First-principles data

| crystal | symmetry | case | theory | theoretical lowest direct bandgap [eV] | experimental value |
|---|---|---|---|---|---|
| rocksalt barium selenide | - | - | GW (G0W0@PBEsol) | 3.297 | smallest direct gap 3.66 eV (NaCl type, single crystal, 2 K, direct gap at X point) |
| zinc-blende CdTe | F-43m | +1% uniaxial strain along [001] | TASK | 1.884 | unstrained CdTe (cubic, F-43m): band gap 1.45 eV |
| ordered Sn0.5Si0.5HfO4 | C2/m | constrained to the SnGe2SiO8 lattice | LDA | 2.842 | - |
| ordered AlP0.5As0.5 | R3m | (0001)-plane biaxial strain: +1.5% | RS-DDH | 2.705 | - |
| KBC | P-6m2 | - | HSE06 | 1.624 | - |
| Na2SnZrS4 | P2/m | - | HSE06 | 0.486 | - |
| GaAl2BP4 | P3m1 | under biaxial strain of +1.5% in the (0001) plane, other dimensions fixed | HSE06 | 1.448 | - |
| cubic CsO4Cl | F-43m | - | r²SCAN | 6.320 | - |